[HSEsol] MgCdSiS4 (space group I-4): net magnetization = 0.0 μ_B/atom